{"compound": "Ag16PbMg7O32", "space_group": "I-4, tetragonal", "method": "r²SCAN", "magnetic moment per atom [Bohr magnetons per atom]": 0.00}
{"compound": "GdFe3(BO3)4", "space_group": "P3_121, trigonal", "method": "r2SCAN+U", "magnetic moment per atom [Bohr magnetons per atom]": 0.00}